Computed values

Crystal  Case  Theory  Remark  Infrared intensity gained (per cell, as that of one line of the same height) [km/mol]
α-cristobalite SiO2(101) with 4.9 single silanols per nm²  gain peak (mostly the O-H stretch of weakly hydrogen-bonded OH bonded to Si; the highest in wavenumber of 3 such) in the infrared difference spectrum (after less before, reacting groups only, field normal to the surface, 20 cm-1 line width) of the step O-MoOCl3* + H → O-MoOCl2* + HCl (earlier: MoOCl4 binds at O-H and loses Cl as HCl), 1.6 nm² cell  r²SCAN+rVV10  not checked against measurements; the product may have lower forms  14